PET-MAD-S 1.6 (machine-learned potential) predicts that the (110) surface of chalcopyrite CuInSe2 [I-42d] (8.2 Å film) has a γ$_{surf}$ of 0.4 J/m².

PBEsol predicts that ZrTi(100) surface [#59] (7.6-Å-thick slab) has a γ$_{surf}$ of 1.8 J/m².

PBE predicts that Al$_{3}$CuNi(11$\bar{2}$0) surface [#156] (8.1-Å-thick slab) (remark: doubtful: it includes the strain energy of another functional's geometry) has a γ$_{surf}$ of 1.3 J/m².

LDA predicts that Mn$_{2}$CsP$_{2}$(101) surface [#139] (11.1-Å-thick slab) (remark: doubtful: it includes the strain energy of another functional's geometry) has a γ$_{surf}$ of 1.1 J/m².

r2SCAN predicts that InI(001) surface [#63] (11.7-Å-thick slab) has a γ$_{surf}$ of 0.2 J/m².

AM05 predicts that CuCa$_{2}$O$_{2}$Cl$_{2}$(100) surface [#139] (9.5-Å-thick slab) (remark: doubtful: it includes the strain energy of another functional's geometry) has a γ$_{surf}$ of 0.9 J/m².

MEAM (force field) gives the (110) surface of B2 NiAl [Pm-3m] (10.2 Å film) a γ$_{surf}$ of 1.7 J/m².

MACE-MPA-0 (machine-learned potential) gives the (100) surface of HInO2 [Pmn21] (4.9 Å film) a γ$_{surf}$ of 1.3 J/m².

rSCAN predicts that a (010)-oriented surface of lautite (CuAsS) (5.6-Å-thick slab) (remark: doubtful: it includes the strain energy of another functional's geometry) has a γ$_{surf}$ of 0.5 J/m².

vdW-DF-C09 predicts that Bi$_{4}$PO$_{4}$Cl(010) surface [#12] (3.8-Å-thick slab) (remark: doubtful: it includes the strain energy of another functional's geometry) has a γ$_{surf}$ of 0.8 J/m².

PBEsol gives the (100) surface of Co2InSb [P21] (14.8 Å film) a γ$_{surf}$ of 1.4 J/m².

MACE-MPA-0 (machine-learned potential) predicts that the (100) surface of SrYCoO4 [I4mm] (9.2 Å film) has a γ$_{surf}$ of 0.9 J/m².

PBE predicts that YNaS$_{2}$(11$\bar{2}$0) surface [#166] (9.8-Å-thick slab) (remark: doubtful: it includes the strain energy of another functional's geometry) has a γ$_{surf}$ of 0.8 J/m².

r2SCAN predicts that the (010) surface of In2ScAlN4 [Cm] (5.2 Å film) (remark: doubtful: it includes the strain energy of another functional's geometry) has a γ$_{surf}$ of 1.6 J/m².

LDA predicts that the (111) surface of Sr2CoH6 [Fm-3m] (12.9 Å film) (remark: doubtful: it includes the strain energy of another functional's geometry) has a γ$_{surf}$ of 0.7 J/m².

WC predicts that CsCl-type AlPt(110) surface (19.7-Å-thick slab) (remark: doubtful: it includes the strain energy of another functional's geometry) has a γ$_{surf}$ of 1.2 J/m².

PBEsol predicts that AlBN$_{2}$(010) surface [#26] (20.1-Å-thick slab) (remark: doubtful: it includes the strain energy of another functional's geometry) has a γ$_{surf}$ of 2.9 J/m².

PBEsol predicts that B1 AlN(001) surface (10.1-Å-thick slab) has a γ$_{surf}$ of 1.6 J/m².

RPBE gives Au$_{2}$NiPd(110) surface [#123] (8.3-Å-thick slab) (remark: doubtful: it includes the strain energy of another functional's geometry) a γ$_{surf}$ of 1.2 J/m².

MACE-MPA-0 (machine-learned potential) predicts that VHfO$_{4}$(100) surface [#113] (9.3-Å-thick slab) has a γ$_{surf}$ of 0.7 J/m².

PBEsol gives rock-salt ScN(001) surface (11.3-Å-thick slab) a γ$_{surf}$ of 1.5 J/m².

PBE gives GaInN$_{2}$(100) surface [#31] (8.5-Å-thick slab) a γ$_{surf}$ of 1.2 J/m².

PET-OMAD-S (machine-learned potential) predicts that MoWNb(010) surface [#42] (9.0-Å-thick slab) has a γ$_{surf}$ of 2.9 J/m².

r2SCAN predicts that MoSi2-type AlAu$_{2}$(001) surface [#139] (4.4-Å-thick slab) has a γ$_{surf}$ of 1.2 J/m².